Computed values

Within r2SCAN with HSE06 band edges, an arsenic-on-silicon substitution (AsSi) in orthorhombic osmium sesquisilicide [Pbcn] (site 8d at 0.13 0.4 0.4) is found to have a (+/0) defect level above the top of the valence band of 1.42 eV and a donor ionization energy (+/0) of 0.00 eV.

Within DFT-HSE06, the fluorine-fluorine pair (FO–FO) in c-indium oxide is found to have a binding energy E_b (energy released on pairing) for Fermi level at the host's own trapped hole's level of -0.34 eV, a binding energy E_b (energy released on pairing) for E_F = E_v + E_g/2 of -0.34 eV, a binding energy E_b (energy released on pairing) for n-type limit, E_F = E_c of -0.34 eV and a binding energy E_b (energy released on pairing) for neutral defects of -0.34 eV.

Within r2SCAN+rVV10, a (101̄1) slab of CdI2-type magnesium iodide (top layer I, then Mg, from the bulk band edges) is found to have an EA of 3.04 eV.

Within DFT-r2SCAN, a random alloy of Hf2.5Sc2.5Ga3 [P63/mcm] (remark: The cell didn't keep the structure that is given, since the atoms of one kind of site moved 0.18 Å together, so its values are those of a distorted form) is found to have a formation enthalpy of -0.54 eV atom⁻¹.